InBO₃ (indium orthoborate) (R32) by optB86b-vdW → formation energy -2.10 eV/atom
Ir₂MgSi₂ (I4/mmm) by DFT (PBEsol) → formation energy -0.66 eV/atom